Simulation summary

DFT-r2SCAN run on SrZrF₆ (Cmme, orthorhombic) finished: formation energy per atom = -4.16 eV atom⁻¹